First-principles data

Task: estimate the PET-OMat-S (machine-learned potential) result for Al8IrAgCo6 (space group Pm-3m).
Answer: incompressibility 163 GPa

Q: What does SevenNet-l3i5 (machine-learned potential) give for CoIr2Ru3 (space group P-3m1)?
A: The incompressibility is 234 GPa.

Task: estimate the DFT-PBEsol result for CuSr2AsO (space group P2_1/m).
Answer: incompressibility 63 GPa

Task: estimate the DFT-PBEsol result for Mn4HfP2 (space group P4_2/mnm).
Answer: incompressibility 263 GPa

Q: What does DFT-PBEsol give for Y4LaSe5 (space group R-3m)?
A: The incompressibility is 85 GPa.

Task: estimate the MACE-MPA-0 (machine-learned potential) result for CuSc4Mg3 (space group P4/mmm).
Answer: incompressibility 52 GPa

Q: What does DFT-PBEsol give for Pd6AgAlGa (space group Fmm2)?
A: The incompressibility is 176 GPa.

Task: estimate the SevenNet-0 (machine-learned potential) result for BiNi4Zr3AsSb2 (space group I222).
Answer: incompressibility 117 GPa